* clean Ru(0001), reaction AlEt3 → AlEt2* + Et* (AlEt3 = triethylaluminium) at a full inhibitor layer of (dimethylamino)trimethylsilane (bound by SiMe3(NMe2) → SiC5H14N* + ½ H2; 1.9 per nm²), simulation cell cross-section 1.57 nm²: rev-vdW-DF2//r2SCAN+rVV10 (remark: not checked against measurements; the inhibitors move aside, over an unknown barrier; the top may be a constrained point on the way into the layer) transition-state energy (relative to the separated reactants) 0.16 eV